First-principles data

r2SCAN run on strontium gallium silicide (Sr2Ga3Si7) (C2/m), spin-paired calculation finished: energy of formation = -0.19 eV per atom
r2SCAN run on Ru5B2 (C2/c) finished: energy of formation = -0.08 eV per atom
r2SCAN run on SnZnNi3FeTi2 (R3m) finished: calculated band gap = 0.00 eV
DFT (r²SCAN) run on ilmenite-type MnNiO3, start: r²SCAN finished: band gap of the r2SCAN run from which G0W0 starts = 1.73 eV
r2SCAN run on beryllium silicate (Pc), (010)-oriented surface finished: surface energy = 0.97 J/m²
r2SCAN run on gallium aluminum boride (Ga2AlB3) (P2_1/m) finished: net moment = 0.00 μB per atom
r2SCAN run on barium yttrium indium antimonide (Ba3YInSb4) (Pnma) finished: calculated least direct gap = 0.47 eV
r2SCAN run on NbCrPt5 intermetallic (P4/nmm) finished: energy of formation = -0.58 eV per atom
r2SCAN run on zirconium tin germanide (ZrSnGe2) (P2_1/c) finished: energy of formation = -0.39 eV per atom
r2SCAN run on AlScSiO5 (P-1) finished: density = 3.46 g/cm³, energy above competing phases = 60 meV/atom, cohesive energy = 6.65 eV/atom
HSE06 run on germanium tetrafluoride (I-43m) finished: calculated band gap = 8.07 eV
r²SCAN+rVV10 run on zirconium niobium molybdenum sulfide (ZrNbMoS5) (P1) finished: density = 4.87 g/cm³, energy above competing phases = 8 meV/atom, cohesive energy = 5.65 eV/atom, states at Fermi level = 0.02 per eV per atom
r2SCAN run on copper magnesium indium sulfide (Cu2MgIn2S5) (Cm) finished: energy of formation = -0.82 eV per atom
the learned potential PET-MAD, at its own relaxed structure and not DFT's run on hafnium tantalum carbide (HfTaC) (Pmn2_1) finished: volume in a learned potential, at its own relaxed structure = 14.71 Å³ per atom, formation energy in a learned potential, at its own relaxed structures = -0.695 eV per atom, energy above rivals in a learned potential, at its own relaxed structures = 52 meV per atom
r²SCAN+rVV10 run on Cs9TaAs8I6 (P4), (001) surface (remark: may be polar) finished: surface energy = 0.21 J/m²
r2SCAN run on Co3Pt intermetallic (P-6m2) finished: bulk modulus = 227 GPa
r²SCAN+rVV10 run on chromium ruthenium telluride (CrRuTe3) (Pm) finished: volume = 23.2 Å³ per atom
r²SCAN+rVV10 run on silver zinc cobalt sulfide (Ag2ZnCoS3) (P6_3/mmc) finished: energy of formation = -0.16 eV per atom
r2SCAN run on MnPt2B (Cmcm) finished: density = 14.10 g/cm³, energy above competing phases = 168 meV/atom, cohesive energy = 5.52 eV/atom, states at Fermi level = 0.30 per eV per atom
HSE06 run on Ga2LiAsS2 (I-4m2) finished: calculated band gap = 2.02 eV
r²SCAN+rVV10 run on Ga3In2Cu3P2S6 (I-43m) finished: bulk modulus = 82 GPa
r2SCAN run on calcium zirconium arsenide (Ca3Zr4As3) (Im-3m) finished: energy of formation = -0.72 eV per atom
r²SCAN+U run on Mn2O5P (C2/c) finished: calculated band gap = 0.40 eV
r²SCAN+rVV10 run on zinc beryllium selenide (ZnBe2Se3) (P3_1) finished: volume = 18.7 Å³ per atom